{"compound": "alpha-quartz silica", "space_group": "P3_221", "system": "P at the O position, N↑ − N↓ equivalent to 1 μB at q = +4 and 0 μB at q = +3, higher-lying local minimum at q = +4", "method": "HISS", "remark": "it has rearranged away from the named sites; one charge is never the lowest (negative U); an unsure charge correction; one vibration describes it poorly; such values missed their lab check", "dimensionless Huang–Rhys coupling constant S for the defect relaxing in charge state +4 from its charge +3 geometry": 50, "accepting-mode phonon energy ħΩ for charge state +4, along the +4/+3 configuration coordinate [meV]": 44, "dimensionless Huang–Rhys coupling constant S for the defect relaxing in charge state +3 from its charge +4 geometry": 78, "accepting-mode phonon energy ħΩ for charge state +3, along the +4/+3 configuration coordinate [meV]": 33, "photoluminescence linewidth at 0 K for recombination of a conduction-band electron with the defect in charge state +4 [eV]": 0.48}
{"compound": "monoclinic HfO2", "space_group": "P21/c", "system": "interstitial B, net spin 1 μB at charge 0 and 0 μB at charge -1", "method": "DFT-HSE06", "remark": "one charge is never the lowest (negative U); one vibration describes it poorly; such values missed their lab check", "dimensionless Huang–Rhys coupling constant S for the defect relaxing in charge state 0 from its charge -1 geometry": 27, "accepting-mode phonon energy ħΩ for charge state 0, along the 0/-1 configuration coordinate [meV]": 54, "dimensionless Huang–Rhys coupling constant S for the defect relaxing in charge state -1 from its charge 0 geometry": 34, "accepting-mode phonon energy ħΩ for charge state -1, along the 0/-1 configuration coordinate [meV]": 29}
{"compound": "β-silicon nitride", "system": "Sn at the Si position, spin state with total moment 1 μB for defect charge -1 and 0 μB for defect charge -2", "method": "DD-r2SCAN", "remark": "one charge is never the lowest (negative U); it has rearranged away from the named sites; one vibration describes it poorly; such values missed their lab check", "dimensionless Huang–Rhys coupling constant S for the defect relaxing in charge state -1 from its charge -2 geometry": 50, "accepting-mode phonon energy ħΩ for charge state -1, along the -1/-2 configuration coordinate [meV]": 23, "dimensionless Huang–Rhys coupling constant S for the defect relaxing in charge state -2 from its charge -1 geometry": 150, "accepting-mode phonon energy ħΩ for charge state -2, along the -1/-2 configuration coordinate [meV]": 17, "PL band width W(0 K) for hole capture by the -2 state [eV]": 0.42}